First-principles data

Task: estimate the HSE06 result for Sr₂Au₂ZnSi₅ (strontium gold zinc silicide) (Amm2, no. 38) (under uniaxial strain of +0.5% in the [100] direction).
Answer: cell volume per atom 19.9 Å³ per atom

Task: estimate the MACE-MPA-0 (machine-learned potential) result for YNi₂Ga₂C (yttrium nickel gallium carbide) (P4/mmm, no. 123).
Answer: cell volume per atom 14.0 Å³ per atom